Simulation summary

1. m-HfO<sub>2</sub>, complex of La at the Hf position and S at the O position (LaHf–SO): r2SCAN (remark: a level of La_Hf–S_O may be missing) E<sub>b</sub> for (La<sub>Hf</sub>-S<sub>O</sub>)<sup>•</sup> formed from La<sub>Hf</sub>′ + S<sub>O</sub><sup>••</sup> (energy released on pairing) 0.99 eV, E<sub>b</sub> for (La<sub>Hf</sub>-S<sub>O</sub>)′ formed from La<sub>Hf</sub>′ + S<sub>O</sub><sup>×</sup> (energy released on pairing) 0.42 eV